DFT results

1. Ca-Pd-Ag compound CaPdAg4 (F-43m): GGA-PBEsol minimum optical phonon frequency ω_min at the Γ point (imaginary modes negative) 36.19 cm-1, λe-ph 0.292, average distance an electron travels between collisions at 300 K 12.58 nm